Simulation summary

| Formula | Case | Theory | Remark | O 1s XPS binding energy shift vs. the mean over O atoms in the defect-free film [eV] |
|---|---|---|---|---|
| amorphous InGaZnO4 with a low mass density of 4.75 g cm⁻³ | O atom (of a hydroxyl; neighbours Ga at 1.87 Å (which has 4 O), In at 2.19 Å (6 O), In at 2.60 Å (5 O); H at 0.993 Å; 0.99 Å from the defect) at interstitial H (charge +1; as a hydroxyl; nearest metals Ga at 2.3 Å, Ga at 2.6 Å, In at 2.7 Å, Ga at 2.9 Å and Ga at 3.1 Å) | LAK ΔSCF on r²SCAN geometries | a learned potential made the glass; includes a lasting rearrangement of the glass; without the cell's charged background, about 0.2 eV higher per unit of positive charge | 1.87 |